## short-circuited TiN(111)/Pca2_1-Hf0.5Zr0.5O2(001)/TiN(111) heterostructure with each electrode terminated by its N plane, 8 cation planes thick, ordered alloy, rock-salt TiN strained to fit the film, abrupt single-domain model, polarization counted from cubic fluorite, with 1 O removed for each outermost cation at its top interface
r2SCAN+rVV10 results
remark: not checked against measurements; an electrode reconstructed; such voltages were far off in lab checks, mostly with the wrong sign
built-in voltage (top electron barrier minus bottom, at zero displacement field): -1.33 V

## a shorted capacitor of tetragonal (P4mm) PbTiO3 (001) between VN(001) electrodes, 16 cation planes thick, ending in TiO2 below and PbO above, rock-salt VN strained to fit the film, abrupt single-domain model
r2SCAN+rVV10 results
remark: not checked against measurements; the electrode is strained by up to 5.3%; sensitive to spin; carriers spilled into the film in r2SCAN+rVV10, so barriers and fields reflect a pinned band edge, not the interface; electrons in the film probably pin an interface's barrier; sensitive to the k-mesh; such voltages were far off in lab checks, mostly with the wrong sign
built-in voltage (top electron barrier minus bottom, at zero displacement field): -0.05 V

## shorted capacitor of wurtzite Al0.67Sc0.33N (0001) on Ti-ended TiN(111) and under W(110), 8 cation planes thick, ordered alloy with zigzag chains of the rarer cation, rock-salt TiN and bcc W strained to fit the film, abrupt single-domain model
r2SCAN+rVV10 results
remark: not checked against measurements; the bottom electrode is strained by up to 5.6%; such voltages were far off in lab checks, mostly with the wrong sign
built-in voltage (top electron barrier minus bottom, at zero displacement field): 0.02 V

## (001)-oriented ferroelectric PbZr0.5Ti0.5O3 film (P4mm) sandwiched between short-circuited rhodium-terminated RhAl(001) electrodes, 16 cation planes thick, ending in (Zr,Ti)O2 below and PbO above, ordered alloy, CsCl-type RhAl strained to fit the film, abrupt single-domain model
TASK on r2SCAN+rVV10 geometries results
remark: not checked against measurements; the electrode is strained by up to 5.2%; a band edge is near the Fermi level in r2SCAN+rVV10, so carriers may spill into the film; such voltages were far off in lab checks, mostly with the wrong sign
built-in voltage (top electron barrier minus bottom, at zero displacement field): 0.68 V

## short-circuited IrO2(100)/Pca2_1-Hf0.5Zr0.5O2(001)/IrO2(100) heterostructure with each electrode terminated by its O plane, 8 cation planes thick, ordered alloy, rutile IrO2 strained to fit the film, abrupt single-domain model, polarization counted from cubic fluorite, with 1/2 O removed for each outermost cation at its top interface
PBEsol on r2SCAN+rVV10 geometries results
remark: not checked against measurements; an electrode reconstructed; such voltages were far off in lab checks, mostly with the wrong sign
built-in voltage (top electron barrier minus bottom, at zero displacement field): -0.70 V

## metal-ferroelectric-metal stack of (001)-oriented P4mm PbTiO3 and Ir(001) electrodes at zero bias, 16 cation planes thick, TiO2 bottom and PbO top terminations, fcc Ir coherently strained to the film, atomically sharp monodomain model
r2SCAN+rVV10 results
remark: not checked against measurements; carriers spilled into the film in r2SCAN+rVV10, so barriers and fields reflect a pinned band edge, not the interface; such voltages were far off in lab checks, mostly with the wrong sign
built-in voltage (top electron barrier minus bottom, at zero displacement field): 0.82 V

## short-circuited Ru(0001)/ZrO2(111)/Ru(0001) capacitor with a polar Pca2_1 film, 6 cation planes thick, hcp Ru strained to fit the film, abrupt single-domain model, polarization counted from cubic fluorite, with 1 O removed for each outermost cation at its top interface
PBEsol on r2SCAN+rVV10 geometries results
remark: not checked against measurements; such voltages were far off in lab checks, mostly with the wrong sign
built-in voltage (top electron barrier minus bottom, at zero displacement field): -0.30 V

## shorted capacitor of polar (Pca21) Hf0.5Zr0.5O2 (001) on Ti-ended TiN(111) and under Al(111), 8 cation planes thick, ordered alloy, rock-salt TiN and fcc Al strained to fit the film, abrupt single-domain model, polarization counted from cubic fluorite
RPBE on r2SCAN+rVV10 geometries results
remark: not checked against measurements; the top electrode is strained by up to 6.9%; an electrode reconstructed; such voltages were far off in lab checks, mostly with the wrong sign
built-in voltage (top electron barrier minus bottom, at zero displacement field): 0.77 V

## a shorted capacitor of polar (Pca21) Hf0.5Zr0.5O2 (001) between RuAl(110) electrodes, 8 cation planes thick, ordered alloy, CsCl-type RuAl strained to fit the film, abrupt single-domain model, polarization counted from cubic fluorite, with 1/2 N added for each outermost cation at its top interface
PBEsol on r2SCAN+rVV10 geometries results
remark: not checked against measurements; such voltages were far off in lab checks, mostly with the wrong sign
built-in voltage (top electron barrier minus bottom, at zero displacement field): -0.05 V

## wurtzite Al0.67Sc0.33N(0001) film sandwiched between two W(110) electrodes under short-circuit boundary conditions, 8 cation planes thick, ordered alloy with zigzag chains of the rarer cation, bcc W strained to fit the film, abrupt single-domain model, with 2/3 N added for each outermost cation at its top interface
RPBE on r2SCAN+rVV10 geometries results
remark: not checked against measurements; an electrode reconstructed; such voltages were far off in lab checks, mostly with the wrong sign
built-in voltage (top electron barrier minus bottom, at zero displacement field): 0.71 V

## a shorted capacitor of tetragonal (P4mm) PbZr0.5Ti0.5O3 (001) between Ag(001) electrodes, 16 cation planes thick, ending in (Zr,Ti)O2 below and PbO above, ordered alloy, fcc Ag strained to fit the film, single domain
PBEsol on r2SCAN+rVV10 geometries results
remark: not checked against measurements; sensitive to the k-mesh; an interface reacted; a band edge may be pinned at the Fermi level; such voltages were far off in lab checks, mostly with the wrong sign
built-in voltage (top electron barrier minus bottom, at zero displacement field): 0.30 V

## polar orthorhombic Hf0.5Zr0.5O2(111) thin film (space group Pca2_1) with iridium (111) top and bottom electrodes shorted together, 6 cation planes thick, ordered alloy, fcc Ir strained to fit the film, abrupt single-domain model, polarization counted from cubic fluorite, with 1 O added for each outermost cation at its top interface
r2SCAN+rVV10 results
remark: not checked against measurements; such voltages were far off in lab checks, mostly with the wrong sign
built-in voltage (top electron barrier minus bottom, at zero displacement field): 0.95 V

## short-circuited Mo(110)/Hf0.5Zr0.5O2(001)/Mo(110) capacitor with a polar Pca2_1 film, 8 cation planes thick, ordered alloy, bcc Mo strained to fit the film, abrupt single-domain model, polarization counted from cubic fluorite, with Zr in place of all the outermost cations at its top interface
TASK on r2SCAN+rVV10 geometries results
remark: not checked against measurements; such voltages were far off in lab checks, mostly with the wrong sign
built-in voltage (top electron barrier minus bottom, at zero displacement field): 0.43 V